Computed values

According to HSE06, Ru2YGeAs [I4mm] has an elastic constant C33 of 251.7 GPa, an elastic constant C44 of 74.03 GPa, a Poisson's ratio (Hill average) of 0.267, a longitudinal speed of sound in a polycrystal of 5.686 km/s, a transverse speed of sound in a polycrystal of 3.206 km/s and an elastic Debye temperature of 410.5 K.
At the HSE06 level, Co2NiSi2 [P3m1] shows an elastic constant C33 of 453.8 GPa, an elastic constant C44 of 72.13 GPa, a Poisson's ratio (Hill average) of 0.317, a longitudinal speed of sound in a polycrystal of 7.096 km/s, a transverse speed of sound in a polycrystal of 3.671 km/s and an elastic Debye temperature of 543.3 K.